Calculated properties

Compound & Symmetry & Theory & Shear modulus [GPa] & Young's modulus [GPa] & Poisson ratio & Density [g/cm³] & Hydrostatic bulk modulus [GPa] & Universal anisotropy index \\
\hline
potassium iron selenide K$_{3}$FeSe$_{3}$ & P2$_{1}$/c & r2SCAN+rVV10 & 9.1 & 23.9 & 0.30 & 3.26 & 19.8 & 0.50 \\
Sc-In-Al compound ScIn$_{2}$Al & P4/mmm & r²SCAN & 40.0 & 101 & 0.27 & 6.06 & 72.9 & 0.04 \\
CdZrF6 & Fm-3m & r²SCAN & 23.5 & 63.8 & 0.36 & 3.48 & 74.7 & 8.3 \\
Cu2Au2Zn7 & C2/m & r²SCAN & 47.3 & 125 & 0.32 & 10.2 & 117 & 0.16 \\